DFT results

DFT-PBE predicts that LuRhAl5 (No. 123) has a density of 5.53 g/cm^3, an energy above the convex hull of competing phases of 15 meV/atom, an E_coh of 4.46 eV/atom and a N(E_F) of 0.30 per eV per atom.